DFT results

When an O atom (bonded to 3 Ga; 2.75 Å from the defect) at interstitial H (charge +1; as a hydroxyl; nearest metals Zn at 2.6 Å, In at 2.6 Å, In at 2.7 Å, Ga at 3.4 Å and Ga at 3.4 Å) in a-InGaZnO4 (cooling rate 270 K/ps) is calculated with LAK on r2SCAN geometries (remark: such values missed their lab check; a learned potential made the glass), the quadrupole coupling C_Q of ¹⁷O is 3.80 MHz.
When a C atom (in C3H7O; bonded to 3 H and C; one of 2 alike) of reacted iPrOH (split into C3H7O (on Si) and H (on O)) on dehydrated a-SiO2 surface carrying free OH groups (1.4 per nm²) alongside strained, exposed Si atoms (coverage 0.69 per nm²) is calculated with HSE06 ΔSCF on r2SCAN+rVV10 geometries (remark: its lab check passed, but had no case like this; one small patch, and a learned potential made the glass; the surface is metastable, as it has a lower form; other products may be lower), the core-level C 1s binding energy (from the vacuum level of the adsorbate-free surface, calibrated to one measured line) is 290.41 eV.
We ran DFT-HSE06 on a Si vacancy near the interface of SiO2 on Si(001) (model 3) (3.3 Å into the Si from interface 2, at a site bonded to 4 Si) (remark: one site in one model; the defect moves or rebonds away from this site) and found that its net spin moment (charge state 0) is 0.00 μB and its shortest distance across the vacancy, Si-Si (charge state 0) is 2.48 Å.
When the gas-phase reaction TeH(hmds) → Te + SiMe3(NHSiMe3) (hmds: bis(trimethylsilyl)amido) is calculated with r2SCAN-D4//PBE0-D3(BJ) (remark: not checked against measurements; the products need a change of spin), the activation enthalpy at 298 K (one step) is 128.5 kJ/mol.
We ran RPBE//r2SCAN+rVV10 on a neutral Sb atom on As's site in clean GaAs(001)-c(4×4)β (1.28 nm² cell) (remark: r2SCAN+rVV10 missed its lab check) and found that its segregation energy from the eighth atomic layer to the top atomic layer (negative if favourable) is -0.77 eV, its segregation energy from the eighth atomic layer to the second atomic layer (a fourfold site next to two anions) (negative if favourable) is -0.36 eV, its segregation energy from the eighth atomic layer to the second atomic layer (a threefold site next to one anion) (negative if favourable) is -0.46 eV, its segregation energy from the eighth atomic layer to the fourth atomic layer (negative if favourable) is -0.17 eV and its segregation energy from the eighth atomic layer to the sixth atomic layer (negative if favourable) is 0.02 eV.
We ran DFT-HSE06 on Ni_Hf in m-HfO2 (charge +1, spin 1/2, about C1 symmetry, nucleus: O with 3 Hf at 2.03 to 2.16 Å, 3.01 Å from the atom with the most spin) (remark: a lower, rearranged state exists; the ground state is unsure) and found that its principal ¹⁷O hyperfine value (smallest in size) is 0.35 MHz, its principal ¹⁷O hyperfine value (middle in size) is 0.56 MHz, its principal ¹⁷O hyperfine value (largest in size) is -9.62 MHz and its core-polarization part of the isotropic ¹⁷O hyperfine coupling is 2.67 MHz.
When Ni3Sn (P63/mmc) is calculated with TASK (remark: not checked against measurements), the product ρλ of resistivity and mean free path (constant mean free path, along a) is 19.3 ×10⁻¹⁶ Ω m², the product ρλ of resistivity and mean free path (constant mean free path, along c) is 7.37 ×10⁻¹⁶ Ω m² and the product ρλ of resistivity and mean free path (constant mean free path, averaged over directions) is 12.5 ×10⁻¹⁶ Ω m².
When a rutile (001) TiO2/ZrO2 SL (3 and 3 cation planes in turn, stress-free, space group Amm2, the ideal rutile cell's axes a ≤ b) is calculated with DFT-PBEsol (remark: not checked against measurements), the lattice constant a is 4.733 Å, the lattice constant b is 4.733 Å, the lattice constant c is 3.098 Å, the volume per formula unit is 34.71 Å³ and the largest deviation of a cell angle from 90° is 0.7 degrees.
When LiNbO3 (R3c) (LiNbO3-type structure, in biaxial tension in (10-10), equal strains in the plane, free along its normal) is calculated with HSE06 on r2SCAN geometries (remark: not checked against measurements), the ideal biaxial strength (estimated at r2SCAN's peak strain) is 9.16 GPa.
When [Hf(C3H2O4)(H2O)6]²⁺ in aqueous solution (square antiprismatic, singlet, ligand bound by 2 carboxyl O; ligand, in any protonation state: malonate) is calculated with ωB97M-V/SMD//B3LYP-D4 with no outer waters, the intrinsic atomic orbital charge on Hf is 1.82 e, the intrinsic atomic orbital charge on the malonate ligand is -1.18 e, the mean intrinsic atomic orbital charge per water ligand is 0.23 e and the intrinsic atomic orbital charge on the most positive H is 0.451 e.
We ran HSE06-D3(BJ)//r2SCAN+rVV10 on the reaction Si2H5* + H* → SiH2* + SiH4(g) (elimination from an adsorbed fragment; the group's SiH3 leaves with the other site's H) at two neighbouring rebonded atoms at a step's foot (Si-Si2H5 and Si-H) on otherwise hydrogen-covered silicon (001)-(2×1) surface with SB steps in the rebonded configuration (4.73 nm² cell) (remark: not checked against measurements) and found that its reaction energy (to the separated products) is 1.38 eV, its reaction energy (to the adsorbed products, before desorption) is 1.05 eV and its desorption energy of the gaseous product is 0.33 eV.
When an O atom (bonded to 2 In and 1 Ga; 2.76 Å from the defect) at an O vacancy holding one H (charge +1; as H on metal; the missing O was bonded to 2 In and 2 Ga; nearest metals Ga at 2.0 Å, In at 2.1 Å, Ga at 2.3 Å, In at 2.7 Å and Ga at 3.3 Å) in non-crystalline In-Ga oxide of metal composition In:Ga = 3:1 is calculated with LAK on r2SCAN geometries (remark: such values missed their lab check; a learned potential made the glass), the quadrupole coupling C_Q of ¹⁷O is 4.52 MHz.